1. Zn2SnSe4(001) (space group I-42m), terminated by half a layer of Sn, with 2 Se beneath, from the bulk band edges: r²SCAN+rVV10 CBM depth below vacuum 3.98 eV
2. B2 ScAg(111) (space group Pm-3m), terminated by half a layer of Ag, with Sc beneath: DFT (r2SCAN) displacement of surface silver atoms away from the middle of the slab -0.36 Å
3. Ag3SnP7 (space group P21/m): DFT (r2SCAN) nearest-neighbour P–P distance 2.19 Å, distance between the nearest silver and phosphorus atoms 2.49 Å, distance between the nearest tin and phosphorus atoms 2.62 Å
4. Mg4TeSe2S (space group P-4m2), Te vacancy defect (Vac(Te)): r²SCAN+rVV10 with HSE06 band edges ZPL position for electron capture by a center of charge +1 1.66 eV, Franck–Condon shift for electron capture at charge +1 0.90 eV, avg. phonon energy (e⁻ capture at q = +1) 21 meV, lower bound on the Huang–Rhys factor S for electron capture in charge state +1 43.2, classical CC-diagram barrier to nonradiative electron trapping by a defect of charge +1 0.16 eV, emission maximum assuming radiative electron capture by a center of charge +1 0.76 eV
5. Ba2CaTe3 (space group P-3m1), Li-for-Ca substitution (Li(Ca)): r²SCAN+rVV10 with HSE06 band edges (remark: further charges may be stable) ZPL position for electron capture by a center of charge 0 1.83 eV, Franck–Condon shift for electron capture at charge 0 0.46 eV, avg. phonon energy (e⁻ capture at q = 0) 17 meV, lower bound on the Huang–Rhys factor S for electron capture in charge state 0 26.4, classical CC-diagram barrier to nonradiative electron trapping by a defect of charge 0 1.04 eV, emission maximum assuming radiative electron capture by a center of charge 0 1.38 eV
6. Al2AsP (space group P-4m2), (001) surface, ending in half a plane of Al over As, from the bulk band edges: DFT (r2SCAN) CBM depth below vacuum 3.94 eV
7. InAlTe3 (space group Cc), Te antisite on the Al site (Te(Al)): r²SCAN+rVV10 with HSE06 band edges (remark: further charges may be stable) no. of unpaired electrons for defect charge +1 0.00, no. of unpaired electrons for defect charge 0 1, no. of unpaired electrons for defect charge -1 0.00, no. of unpaired electrons for defect charge -3 0.00
8. BaZn(BO3)F (space group P-6), Si-for-B substitution (Si(B)): DD-RSH-CAM charge-state transition level (+/0) referenced to the VBM 4.74 eV, charge-state transition level (+/0) under the CBM 3.01 eV, charge-state transition level (0/-) referenced to the VBM 5.63 eV, charge-state transition level (0/-) under the CBM 2.12 eV
9. ZnWO4 (space group P2/c), W self-interstitial (W(i)): r²SCAN with HSE06 band edges (remark: further charges may be stable) no. of unpaired electrons for defect charge +6 0.00, no. of unpaired electrons for defect charge +4 0.00, no. of unpaired electrons for defect charge +2 0.00, no. of unpaired electrons for defect charge +1 1, no. of unpaired electrons for defect charge 0 0.00
10. Ta3SBr7 (space group Cm), Se-for-Br substitution (Se(Br)), Wyckoff site 4b, x = 0.18, y = 0.25, z = 0.27: r²SCAN+rVV10 with HSE06 band edges full width at half maximum of the emission band at 300 K for hole capture at charge -1 0.25 eV
11. β-Ga2O3, pair made of a C-for-O substitution and a Li-for-Ga substitution (C(O)–Li(Ga)): hybrid DFT (HSE06) (remark: C_O–Li_Ga(0) has rearranged away from the named sites) binding energy Eb (energy released on pairing) for neutral defects 3.76 eV
12. Ru2HfSi (space group Fm-3m), Si vacancy defect (Vac(Si)), at the allowed chemical potentials that minimize its formation energy: r²SCAN with HSE06 band edges (remark: further charges may be stable) formation energy in the -4 charge state with the Fermi level at the valence band maximum 2.32 eV
13. Mg2Ni3Rh(10-11) (space group R-3m), terminated by half a layer of Ni, with Mg beneath: DFT (r2SCAN) E_surf 1.82 J m⁻²
14. Gd0.5Bi1.5Sn2O7 (space group Fd-3m), disordered solid solution: DFT (r2SCAN) (remark: The cell didn't keep the structure that is given, since the atoms of one kind of site moved 0.29 Å together, so its values are those of a distorted form) atomic volume 13.7 Å^3/atom
15. Ta2VF12(001) (space group P-1), F-terminated, with F, F and Ta beneath: r²SCAN+U+rVV10 E_surf 0.14 J m⁻²
16. rhombohedral YOF (space group R-3m): DFT (r2SCAN) E_above_hull 0.0 meV per atom, cohesive energy 6.82 eV per atom, density ρ 5.23 g/cm^3 [expt.: density = 5.23 g/cm³ (rhombohedral, powder, X-ray density, X-ray diffraction)]